DFT results

| Crystal | Symmetry | Case | Functional | Result |
|---|---|---|---|---|
| Ge5Si3C6 | Cm, no. 8 | ε_biax = +2% in the (001) plane, all other strains zero | DFT-r2SCAN | calculated band gap 0.00 eV |
| TaWN2 | P-3m1, no. 164 | - | WC | volume 10.4 Å³ per atom |